Calculated properties

Calculations on Cs2PbO3 [Cmcm] with HSE06 yield a calculated E<sub>gap</sub> of 2.92 eV. With r2SCAN, we obtain for tantalum pentoxide [C2/m] a calculated E<sub>gap</sub> of 2.88 eV. Measurements on Ta2O5 (phase not stated) find a band gap of 4.0 eV. With r2SCAN, we obtain for CeSbSe [P4/nmm] a calculated E<sub>gap</sub> of 0.00 eV. Calculations on the (0001) facet of Ti<sub>4</sub>PbC<sub>3</sub> [R-3m] with r2SCAN yield a γ<sub>surf</sub> of 1.29 J/m².